Calculated properties

Crystal; Case; Theory; Remark; Result
amorphous Si3N4 with 4.3 NH2 and 4.3 NH per 100 Å² of surface; "reaction N-H* + Mo(NMe2)4 → N-Mo(NMe2)3* + HNMe2 (Mo(NMe2)4 = tetrakis(dimethylamido)molybdenum) at a full inhibitor layer of acetylacetone (enol) (bound by Hacac + NH2* → C5H7O2* + NH3; 3.4 per nm²), less one molecule per cell,, 10 Pa gas pressure, 1.16 nm² cell"; transition-state theory on r²SCAN+rVV10; "not checked against measurements; its edge-sharing tetrahedra may be unusually reactive; its electronic state is in doubt; one patch of a glass that a learned potential made; the slab has a lower form; with estimated vibrations"; lg(k_rev/s⁻¹), T = 250 °C 2.6
W (110), bare; "reaction [C4H10N]* + MoCl5 → Cl* + [C4H10N]MoCl4* at a full inhibitor layer of butylamine (bound by BuNH2 → C4H10N* + ½ H2; 6.1 per nm²), less one molecule per cell,, 10 Pa gas pressure, 1.48 nm² cell"; transition-state theory on optB88-vdW//r²SCAN+rVV10; "not checked against measurements; from a constrained structure, not a true saddle; the rate leaves out the wait in a deeper state, so may be far too fast; the top may be a constrained point on the way into the layer; with estimated vibrations"; "lg(k_rev/s⁻¹), T = 400 °C -0.3; log10 of the reactive sticking coefficient at 400 °C -0.2"
Ru(0001), with a full layer of H in fcc hollows; reaction MoCl5 → MoCl4* + Cl*, 1.01 nm² cell, gas at 10 Pa; transition-state theory on optB88-vdW//r²SCAN+rVV10; "r2SCAN+rVV10 missed its lab check on sticking probabilities; another reaction may be faster"; lg(k_rev/s⁻¹), T = 250 °C 7.5
a-SiO2 (4.1 OH/nm²); "reaction [C4H9O3P]H* + Hf(MeCp)2Me(OMe) → [C4H9O3P]Hf(MeCp)2(OMe)* + CH4 (Hf(MeCp)2Me(OMe) = methoxo(methyl)bis(methylcyclopentadienyl)hafnium) at a full inhibitor layer of butylphosphonic acid (bound by BuPO3H2 + OH* → PC4H10O3* + H2O; 3.4 per nm²), 10 Pa gas pressure, 1.45 nm² cell"; transition-state theory on optB88-vdW//r²SCAN+rVV10; "not checked against measurements; a spectator ligand has slipped on or left its metal; from a constrained structure, not a true saddle; one patch of a glass that a learned potential made; the slab has a lower form; the top may be a constrained point on the way into the layer; with estimated vibrations"; lg(k_rev/s⁻¹), T = 250 °C -13.8
Pt (111), bare; "reaction Hf(NMe2)4 → C8H23HfN4* + H* (by C-H scission; Hf(NMe2)4 = tetrakis(dimethylamido)hafnium) at a full inhibitor layer of butanethiol (bound by BuSH → C4H9S* + ½ H2; 5.4 per nm²), less one molecule per cell,, 10 Pa gas pressure, 1.67 nm² cell"; transition-state theory on r²SCAN+rVV10; "not checked against measurements; a product has no bond to the surface, and might desorb; an unconfirmed saddle; with estimated vibrations"; lg(k_rev/s⁻¹), T = 250 °C 7.2
Mo (110), bare; "reaction MoCl5 → MoCl4* + Cl* at a full inhibitor layer of butanoic acid (bound by nPrCOOH → C4H7O* + O* + ½ H2; 3.9 per nm²), 10 Pa gas pressure, 1.54 nm² cell"; transition-state theory on r²SCAN+rVV10; "not checked against measurements; from a constrained structure, not a true saddle; other bonds change too; the inhibitors move aside, over an unknown barrier; the top may be a constrained point on the way into the layer; with estimated vibrations"; lg(k_rev/s⁻¹), T = 400 °C 8.7
Cu2O(100) with 5.6 bridging OH per nm² (a model of copper's native oxide); reaction O-H* + MoOF4 → O-MoOF3* + HF, 1.43 nm² cell, gas at 10 Pa; transition-state theory on r²SCAN+rVV10; "this method missed its lab check on sticking probabilities; a lower path may exist"; "lg(k_rev/s⁻¹), T = 250 °C 8.7; log10 of the reactive sticking coefficient at 250 °C 0.0"
a-Ta2O5 (4.7 OH/nm²); "reaction O-H* + Ru(EtCp)2 → O-Ru(EtCp)* + EtCpH (Ru(EtCp)2 = bis(ethylcyclopentadienyl)ruthenium) at a full inhibitor layer of (dimethylamino)trimethylsilane (bound by SiMe3(NMe2) + H* → SiC3H9* + C2H7N; 3.9 per nm²), less one molecule per cell,, 10 Pa gas pressure, 1.27 nm² cell"; transition-state theory on rev-vdW-DF2//r²SCAN+rVV10; "not checked against measurements; one patch of a glass that a learned potential made; the slab has a lower form; with estimated vibrations"; "lg(k_rev/s⁻¹), T = 250 °C 7.1; log10 of the reactive sticking coefficient at 250 °C -25.6"
a-HfO2 (6.7 OH/nm²); "reaction O-H* + Hf(NMe2)4 → O-Hf(NMe2)3* + HNMe2 (Hf(NMe2)4 = tetrakis(dimethylamido)hafnium) at a full inhibitor layer of butylphosphonic acid (bound by BuPO3H2 + OH* → PC4H10O3* + H2O; 3.3 per nm²), less one molecule per cell,, 10 Pa gas pressure, 1.19 nm² cell"; transition-state theory on r²SCAN+rVV10; "not checked against measurements; one patch of a glass that a learned potential made; other bonds change too; with estimated vibrations"; lg(k_rev/s⁻¹), T = 250 °C -1.7
TiN(111) capped by 1 ML O in the next-layer N positions, with one in three O bearing H; reaction O-H* + MoOF4 → O-MoOF3* + HF, 10 Pa gas pressure, 0.93 nm² cell; transition-state theory on rev-vdW-DF2//r²SCAN+rVV10; "this method missed its lab check on sticking probabilities; with estimated vibrations"; "lg(k_rev/s⁻¹), T = 250 °C 12.8; log10 of the reactive sticking coefficient at 250 °C 0.0"
a-TiO2 (4.1 OH/nm²); "reaction C2H3O2* + H2O → AcOH + OH* at a full inhibitor layer of acetic acid (bound by AcOH + OH* → C2H3O2* + H2O; 4.1 per nm²), 10 Pa gas pressure, 1.46 nm² cell"; transition-state theory on optB88-vdW//r²SCAN+rVV10; "r2SCAN+rVV10 missed its lab check on layers' densities and losses; one patch of a glass that a learned potential made"; "lg(k_rev/s⁻¹), T = 250 °C 12.7; Ea,des of the gaseous product at 250 °C (Arrhenius) 1.22 eV; decadic logarithm of the rate constant for release of the gaseous product from the surface in s⁻¹ at 250 °C 5.8; log10 of the reactive sticking coefficient at 250 °C -3.7"
amorphous Al2O3 with 7.2 OH per nm²; "reaction O-H* + MoCl5 → O-MoCl4* + HCl at a full inhibitor layer of acetic acid (bound by AcOH + OH* → C2H3O2* + H2O; 5.4 per nm²), 1.11 nm² cell, gas at 10 Pa"; transition-state theory on rev-vdW-DF2//r²SCAN+rVV10; "not checked against measurements; a higher saddle may lie on the way; a product has no bond to the surface, and might desorb; a surface atom is drawn up, over an unknown barrier; an unconfirmed saddle; one patch of a glass that a learned potential made; other bonds change too; the reference layer relaxed to a lower form; the slab has a lower form; with estimated vibrations"; lg(k_rev/s⁻¹), T = 400 °C 5.9
bare Cu(111); "reaction C4H4N* + H2O → pyrrole + OH* at a full inhibitor layer of pyrrole (bound by pyrrole → C4H4N* + ½ H2; 4.0 per nm²), 1.48 nm² cell, gas at 10 Pa"; transition-state theory on rev-vdW-DF2//r²SCAN+rVV10; r2SCAN+rVV10 missed its lab check on layers' densities and losses; "lg(k_rev/s⁻¹), T = 250 °C 12.4; log10 of the reactive sticking coefficient at 250 °C -4.3"
wurtzite CoO(0001) with 5.7 bridging OH per nm² (a model of native cobalt oxide); "reaction C6H6N* + H2 → aniline + H* at a full inhibitor layer of aniline (bound by aniline + OH* → C6H6N* + H2O; 3.6 per nm²), 10 Pa gas pressure, 1.40 nm² cell"; transition-state theory on HSE06-D3(BJ)//r²SCAN+rVV10; "r2SCAN+rVV10 missed its lab check on layers' densities and losses; the reference surface relaxed to a lower form; the surface rearranged as it relaxed"; "lg(k_rev/s⁻¹), T = 250 °C 9.9; Ea,des of the gaseous product at 250 °C (Arrhenius) 0.98 eV; decadic logarithm of the rate constant for release of the gaseous product from the surface in s⁻¹ at 250 °C 8.5; log10 of the reactive sticking coefficient at 250 °C -8.3"
a-Si2N2O surface with 1.7 NH2 nm⁻², 3.4 OH nm⁻² and 3.4 NH nm⁻²; reaction O-H* + RuO4 → O-RuO3(OH)*, 10 Pa gas pressure, 1.18 nm² cell; transition-state theory on HSE06-D3(BJ)//r²SCAN+rVV10; "r2SCAN+rVV10 missed its lab check on sticking probabilities; its edge-sharing tetrahedra may be unusually reactive; its electronic state is in doubt; one patch of a glass that a learned potential made; the slab has a lower form"; lg(k_rev/s⁻¹), T = 250 °C 9.6